{"formula": "bare (-111) surface of monoclinic HfO2", "case": "surface O atom (bonded to 2 Hf, and to Sn of the adsorbate; 0.1 Å above the adsorbate-free surface's top heavy atom) beside intact adsorbed Sn(NMe2)4, surface coverage 0.76 nm⁻²", "xc": "HSE06 ΔSCF on r2SCAN+rVV10 geometries", "remark": "its lab check passed, but had no case like this", "EB(O 1s) (adsorbate-free surface E_vac = 0, calibrated to one experimental line) [eV]": 534.69, "O 1s BE shift from the substrate signal [eV]": -0.80}
{"formula": "a bilayer of BiTeCl (Te-Bi-Cl from the bottom) in AbC CbA stacking", "case": "sites lettered from the bottom, anions in capitals", "xc": "optB86b-vdW", "remark": "not checked against measurements", "potential step ΔV (upper minus lower vacuum) [mV]": -2021.4}
{"formula": "N_O near the a-Al2O3/a-In3GaZn2O8 interface", "case": "site in the amorphous In3GaZn2O8 film, 0.1 Å off interface 1, bonds to 1 aluminum, 1 gallium and 1 indium", "xc": "HISS", "remark": "one site in one model; includes a wider rearrangement of the stack; not converged with the cell's size; its depth differs with its charge; the same calculation in HSE06 missed its lab check", "Hubbard U of the defect level, U_eff, with q = +1 as the middle charge state [eV]": -1.22}
{"formula": "step AlH(CH3)2Cl* + Cu* -> AlH(CH3)Cl* + Cu(CH3)* over Al/Cu-terminated θ CuAl2(101)", "xc": "RPBE//rev-vdW-DF2", "remark": "this method puts whole depositions too far uphill; a bond is so stretched that an adsorbate may be little more than its pieces", "ΔrE for separately adsorbed species [eV]": 0.33}
{"formula": "Os2Al3", "sg": "I4/mmm", "case": "free-standing 1.27 nm thick (101) film, 21 atomic layers, both faces Al-terminated and cut 0.59 Å above the next Al layer, 300 K, current along [010]", "xc": "RPBE on rescaled r2SCAN geometries", "remark": "not checked against measurements; functionals differ widely on its moments", "ballistic conductance per unit width [G₀/nm]": 8.38, "ballistic electrical conductance divided by cross-section area [×10¹⁵ S/m²]": 0.504, "bulk-normalized ballistic conductance per area": 0.938, "σ/σ_bulk in the constant relaxation time approximation with τ = τ_bulk": 0.694, "majority-spin fraction of the ballistic conductance [%]": 46}
{"formula": "Ga-terminated GaSb(001)/Al2O3 heterostructure", "case": "O atom (bonded to 2 Al at 1.73 to 1.80 Å and 1 Ga at 2.15 Å; 0.3 Å into the amorphous Al2O3 from the interface) in a stack", "xc": "HSE06", "remark": "one small model of the interface", "IAO atomic charge of oxygen in the electronic ground state [e]": -0.88}
{"formula": "cubic BAs", "sg": "F-43m, no. 216", "case": "substitutional N solute on the As site at a coherent (111) twin boundary, rotational twin, charge state 0", "xc": "r2SCAN (VASP)", "Q_Bader(N), site nearest the fault plane [e]": -2.0, "minimum N–B separation for the site nearest the fault plane [angstrom]": 1.716, "off-center displacement of N at the site closest to the fault plane [angstrom]": 0.02, "nitrogen Bader net charge away from the fault (bulk-like site) [e]": -2.0, "distance from N to its nearest B neighbor in the bulk-like region far from the fault [angstrom]": 1.716, "off-center displacement of N far from the fault [angstrom]": 0.00}
{"formula": "the aqueous cleavage of the Sn-O bond of Sn(OH)3-OIn(OH)2(H2O) (a cluster model of an oxide of In, Ga, Zn or Sn, such as IGZO or ITO) by H3PO4", "case": "3 further explicit waters, etchant at 1 mol/L, an alternative to the lowest path found, a path on which the metal first binds the new group", "xc": "LC-ωPBE-D3(BJ)/SMD//B3LYP-D4", "remark": "this method missed its lab check; the metal has fewer neighbors than in many solids, so may react far more easily than its film; the metal may hold too few waters; ωB97M-V's barriers on metals are below measured ones; forms with a further bridge, which can be much lower, were left out", "largest free energy barrier at 25 °C measured from the reactants or any preceding minimum [kJ mol⁻¹]": 62.5}
{"formula": "rhombohedral ZnInGaO4", "sg": "R3m, no. 160", "case": "Ce_Ga, orientationally averaged, ordered configuration, 1×10²⁰ cm⁻³ defects in the +1 charge state, without scattering by free carriers", "xc": "r2SCAN + T-matrix and Boltzmann transport", "remark": "this method missed its lab check on dopants that give free carriers; the defect's scattering is probably a little low; the real, disordered material conducts heat much less well", "phonon thermal conductivity kph at room temperature for a Casimir length of 20 nm [W m-1 K-1]": 4.83, "phonon thermal conductivity kph at room temperature for a Casimir length of 100 nm [W m-1 K-1]": 7.91, "phonon thermal conductivity kph at room temperature for a Casimir length of 1000 nm [W m-1 K-1]": 13.0}
{"formula": "ferroelectric LiNbO3", "sg": "R3c, no. 161", "case": "F_i, chemical potentials referenced to the elemental phases", "xc": "rev-vdW-DF2 with HSE06 band edges", "remark": "a lower state may be missing; not checked against measurements", "formation energy with the Fermi level at midgap [eV]": -0.41, "preferred defect charge q with the electron chemical potential at mid-gap [e]": -1}
{"formula": "HfZrO4", "sg": "Pc", "case": "Al on Zr's site next to Ti on Hf's site, an ordered alloy, in its lowest form at each charge", "xc": "r2SCAN", "remark": "not checked against measurements", "lowest of the three principal elastic dipole components, charge -1, Fermi level pinned to the VBM (positive = lattice dilation) [eV]": -15.1, "second-largest principal value of the elastic dipole tensor Pij at q = -1 with the Fermi level at the valence band edge (positive sign for expansion) [eV]": -5.8, "elastic dipole tensor, max. principal value (q = -1, EF at VBM, > 0 for expansion) [eV]": 0.5}
{"formula": "sapphire (Al2O3)", "case": "Mo_Al, charge +1, spin 1, about C1 symmetry, nucleus: Al with 6 O at 1.85 to 1.97 Å, 3.27 Å from the atom with the most spin", "xc": "r2SCAN on HSE06 geometries", "e²qQ/h of ²⁷Al [MHz]": 1.48, "spin-up minus spin-down electron count in the atom's Voronoi cell [electrons]": 0.004}
{"formula": "Al(CH3)2Cl(ads) → Al(CH3)2(ads) + Cl(ads) on Al/Cu-terminated η2-CuAl(001) in the b < c < a axis setting", "xc": "harmonic transition-state theory on r2SCAN+rVV10//rev-vdW-DF2", "remark": "the same calculation in rev-vdW-DF2 missed its lab check on barriers", "log10 of the forward rate constant in s⁻¹ at 200 °C": 7.5, "log10 of the forward rate constant in s⁻¹ at 300 °C": 8.5, "log10 of the forward rate constant in s⁻¹ at 400 °C": 9.2, "base-10 logarithm of the per-site reverse rate constant in s⁻¹ at 300 °C and unit coverages": 10.3, "log10 of the reactive uptake coefficient per gas-surface collision at T = 300 °C": 0.0}
{"formula": "non-crystalline In–Ga–Zn oxide with [In]:[Ga]:[Zn] = 1:1:2", "case": "O atom (bonded to 1 In and 2 Zn; to 2 In and 1 Zn without the defect; 3.78 Å from the defect) at interstitial H (charge +1; as a hydroxyl; nearest metals Zn at 2.4 Å, Zn at 2.4 Å, Zn at 2.5 Å, In at 2.7 Å and Zn at 2.8 Å)", "xc": "HSE06 on r2SCAN geometries", "remark": "such values missed their lab check; a learned potential made the glass; includes a lasting rearrangement of the glass", "C_Q(¹⁷O) [MHz]": 4.56}
{"formula": "zinc-blende ZnS", "case": "Ba_Zn", "xc": "DD-RSH-CAM", "remark": "a charge may not be stable", "zero-phonon transition energy for electron capture by the q = +1 defect [eV]": 3.40, "Franck–Condon shift for electron capture at charge +1 [eV]": 0.73, "average phonon energy ⟨ħω⟩ for electron trapping at a defect of charge +1 [meV]": 27, "lower bound on the Huang–Rhys factor S for electron capture in charge state +1": 27.0, "classical NMP barrier (e⁻ capture, initial charge state +1) [eV]": 2.44, "luminescence band maximum for radiative capture of an electron by the defect with charge +1 [eV]": 2.67}
{"formula": "substitutional Sc at the Ti site 3.1 Å below the Si/Ti-terminated TiSi(210) surface", "case": "b shortest, a longest axis (b < c < a)", "xc": "r2SCAN+rVV10 on rescaled rev-vdW-DF2 geometries", "remark": "the same calculation in rev-vdW-DF2 missed its lab check on pure metals", "substitutional formation energy E_form (Sc supplied by solid scandium, Ti removed to solid titanium) [eV]": 0.19, "segregation energy ΔE_seg referenced to a like site 5.1 Å beneath the surface (negative values favour this site) [eV]": -0.07}
{"formula": "Ti3SiC2", "sg": "P63/mmc", "case": "H migration by the interstitial mechanism, at the highest saddle for diffusion within the (001) plane, H next to 2 Si and 1 Ti", "xc": "r2SCAN", "lower local-mode energy ħω_⊥ of hydrogen transverse to the path (frozen host) [meV]": 100, "upper local-mode energy ħω_⊥ of hydrogen transverse to the path (frozen host) [meV]": 152}
{"formula": "single Mn atom adsorbed on clean RuO2(110)", "case": "not reacted with the substrate", "xc": "r2SCAN+rVV10", "remark": "this method missed its lab check; the slab's magnetism may be an artefact", "energy required to remove the adatom from the surface to vacuum as a free atom [eV]": 3.91}
{"formula": "gaseous CrCp(OH)", "case": "name: (cyclopentadienyl)(hydroxo)chromium", "xc": "binary-encounter-Bethe (BEB) theory on Hartree-Fock orbitals with an ωB97M-V threshold", "remark": "not checked against measurements", "ionization rate constant Kiz for Maxwellian electrons at Te = 2 eV [m³/s]": 6.9e-16, "ionization rate constant Kiz for Maxwellian electrons at Te = 3 eV [m³/s]": 4.2e-15, "ionization rate constant Kiz for Maxwellian electrons at Te = 5 eV [m³/s]": 2.3e-14, "ionization rate constant Kiz for Maxwellian electrons at Te = 10 eV [m³/s]": 1.1e-13}
{"formula": "non-crystalline In2O3", "case": "O atom (bonded to 3 In at 2.04 to 2.11 Å) (the higher in coupling of 2 such), pristine structure from quench run 7", "xc": "r2SCAN with semicore states", "remark": "such values missed their lab check; a learned potential made the glass", "C_Q(¹⁷O) [MHz]": 6.19}
{"formula": "cubic NiAl", "sg": "Pm-3m, no. 221", "case": "Sb randomly substituted for Al, 11.8 defects per 100 lattice sites, i.e. 24% of the Al sublattice", "xc": "PBEsol", "remark": "a cell changed shape, which a film might not allow", "shortest Sb–Sb distance [angstrom]": 2.99, "d_min(Sb–Al) [angstrom]": 2.76, "d_min(Sb–Ni) [angstrom]": 2.45, "shortest Al–Al distance [angstrom]": 2.67, "d_min(Al–Ni) [angstrom]": 2.30, "shortest Ni–Ni distance [angstrom]": 2.60}
{"formula": "cubic MgO", "sg": "Fm-3m, no. 225", "case": "Re_Mg, charge +2, spin 3/2, about Oh symmetry, nucleus: O with 1 Re at 2.04 Å and 5 Mg at 2.15 to 2.22 Å, 2.04 Å from the atom with the most spin, mean of 6 alike", "xc": "HSE06", "p-projected spin magnetization within the atom's PAW sphere [electrons]": 0.060}
{"formula": "a-In-Zn-O (cation ratio In:Zn = 1:3)", "case": "O atom (bonded to 1 In and 3 Zn; 3.03 Å from the defect) at interstitial H (charge -1; as H on metal; nearest metals Zn at 1.6 Å, Zn at 2.4 Å, Zn at 2.4 Å, Zn at 2.7 Å and Zn at 3.2 Å)", "xc": "r2SCAN", "remark": "not checked against measurements; a learned potential made the glass; usually not the lowest form at this charge; includes a lasting rearrangement of the glass; without the cell's charged background, about 0.2 eV higher per unit of positive charge; with the core hole its sign may differ", "initial-state chemical shift of the O 1s binding energy from its mean in the defect-free film [eV]": 0.33, "initial-state O 1s core-level shift (CLS) from the same atom's binding energy in the pristine structure [eV]": -0.16}
{"formula": "the reaction SiCl4* → SiCl3* + Cl* on Co/Si-terminated CoSi(100) precovered with 1.3 iPr-amd per nm²", "case": "1.56 nm² cell, iPr-amd: N,N'-diisopropylacetamidinate", "xc": "r2SCAN+rVV10//rev-vdW-DF2", "remark": "the same calculation in rev-vdW-DF2 missed its lab check on clean surfaces' barriers; DFT didn't follow the whole path; the slab's lower magnetic state isn't used; the clean surface's cell may differ in width", "ΔETS relative to the clean surface (gas-phase reference for both) [eV]": 0.07}
{"formula": "regular zirconium-oxygen bond near the interface of amorphous ZrO2 on amorphous Al2O3", "case": "1.3 Å into the amorphous ZrO2 from interface 1, total charge 0, reaction: Zr-O + H2 → Zr-H + H-O", "xc": "HSE06", "remark": "one path at one site in one model; an end point may not be fully relaxed; more than one step, with one saddle converged; not checked against measurements", "Ea,fwd [eV]": 0.40}
{"formula": "clean β-Si3N4(0001) surface", "case": "Co atom (bonded to 7 C, and to Si of the surface) of intact adsorbed CoCp(CO)2, surface coverage 0.67 nm⁻²", "xc": "r2SCAN+rVV10", "remark": "the surface is metastable, as it has a lower form", "length of the shortest cobalt–carbon bond [angstrom]": 1.83, "Co-C bond length (max) [angstrom]": 2.10, "Co–Si bond length to the surface [angstrom]": 2.19, "Δz above the uppermost heavy atom of the adsorbate-free surface [angstrom]": 1.6}
{"formula": "a-In-Zn-O (cation ratio In:Zn = 5:1)", "case": "In atom (bonded to 5 O; 3.71 Å from the defect) at an O vacancy (charge +2; the missing O was bonded to 3 In and 1 Zn; nearest metals Zn at 2.1 Å, In at 2.4 Å, In at 2.5 Å, In at 2.6 Å and In at 3.1 Å)", "xc": "r2SCAN", "remark": "not checked against measurements; a learned potential made the glass; without the cell's charged background, about 0.2 eV higher per unit of positive charge; with the core hole its sign may differ", "initial-state chemical shift of the In 1s binding energy from its mean in the defect-free film [eV]": 0.20, "initial-state In 1s core-level shift (CLS) from the same atom's binding energy in the pristine structure [eV]": 0.13}
{"formula": "glassy HfAl2O5", "case": "one triplet O2 molecule, at one cell's bottleneck, in a ring of 4 Al, 1 Hf and 5 O atoms, centred 1.74 Å from the nearest atom of the undisturbed glass, closest contact O to O 2.27 Å", "xc": "r2SCAN on r2SCAN+rVV10 geometries", "remark": "not checked against measurements; a learned potential made the glass; the search can miss sites where the gas takes an electron or reacts; for the intact gas, which may also react with the glass", "energy barrier for permeation from the gas phase to the highest saddle point on the most favourable path through the glass [eV]": 3.45, "diffusion barrier (highest point on the lowest-barrier path through the glass, relative to the lowest-energy site) [eV]": 1.74}
{"formula": "Ta–N bond cleavage in TaO(OH)2-NHTaO(OH)2 (a cluster model of an oxidized tantalum nitride surface) by H3PO4 in aqueous solution", "case": "pathway with the entering group first bound to the metal, at 1 M etchant with 3 more explicit waters", "xc": "ωB97M-V/C-PCM//B3LYP-D4", "remark": "this method missed its lab check; the change with temperature is unreliable; another path, with a much lower barrier, may be taken instead; rough, as its top isn't a saddle; the metal has fewer neighbors than in many solids, so may react far more easily than its film; the metal may hold too few waters; ωB97M-V's barriers on metals are below measured ones; forms with a further bridge, which can be much lower, were left out", "log₁₀(k_TST/s⁻¹) per bond (80 °C, [etchant] = 1 M)": 4.7, "log₁₀(k_TST/s⁻¹) per bond (160 °C, [etchant] = 1 M)": 6.4}
{"formula": "Al2O3 on (0001)-oriented Al0.25Ga0.75N", "case": "O atom (bonded to 1 Ga at 1.85 Å and 2 Al at 1.85 to 1.89 Å; 2.9 Å from the defect's centre; 0.9 Å into the amorphous Al2O3 from the interface at the Ga face (0001) of Al0.25Ga0.75N) at an N vacancy with added F (charge +2; 1.4 Å into the Al0.25Ga0.75N from the interface at the Ga face (0001) of Al0.25Ga0.75N) in a stack", "xc": "PBEsol ΔSCF on HSE06 geometries", "remark": "atoms' shifts narrowly missed their lab check; one small model of the interface; the glass has partly ordered", "defect-induced shift in the O 1s binding energy of the same atom [eV]": 1.08, "O 1s core-level shift in the initial-state approximation, with respect to the same atom in the absence of the defect [eV]": 1.17, "O 1s ΔBE, final-state part (with defect minus without, same atom) [eV]": -0.09}
{"formula": "the reaction TiCpCl3(g) + 7/2 SiH3N(CH3)2(g) → TiSi2(s) + 7/2 CH3NCH2(g) + 3/2 SiCl2(g) + 5/2 C2H2(g) + 7 H2(g)", "xc": "CCSD(T) with measured sublimation enthalpies and rev-vdW-DF2's formation energy of the solid", "ΔHr at 298 K [eV]": 11.63}
{"formula": "BN", "case": "recoiling B atom, hexagonal BN structure, bonded to 3 N, 192-atom cell at 0 K, at r2SCAN+rVV10's lattice, kicked about 3° off [10-10], 59° from pointing at a bonded neighbour, on a line that passes 0.1 Å from the N atom 2.9 Å ahead", "xc": "r2SCAN molecular dynamics", "maximum PKA displacement at a recoil energy of 35.7 eV [angstrom]": 2.02, "maximum PKA displacement at a recoil energy of 42.8 eV [angstrom]": 2.09, "maximum PKA displacement at a recoil energy of 51.4 eV [angstrom]": 2.15, "maximum PKA displacement at a recoil energy of 61.6 eV [angstrom]": 2.21, "maximum PKA displacement at a recoil energy of 67.5 eV [angstrom]": 2.23, "maximum PKA displacement at a recoil energy of 74 eV [angstrom]": 2.26}